DFT results

1. trigonal Sn2ZrHf2S10 [P-3m1]: optB88-vdW (remark: doubtful: it includes the strain energy of another functional's geometry) energy of formation -1.41 eV/atom
2. cubic SnCuRuSc [F-43m]: TASK density of states within about 0.2 eV of the Fermi level 0.611 states/eV per atom, mean Fermi velocity 4.811 10⁵ m/s
3. rhombohedral In5N3P2 [R3m]: MACE-MPA-0 (machine-learned potential) lowest optical phonon at the zone centre (negative if imaginary) 38.58 cm⁻¹
4. NbSn2S3Te2Se [Cm]: r²SCAN+D3(BJ) density of states within about 0.2 eV of the Fermi level 0.331 states/eV per atom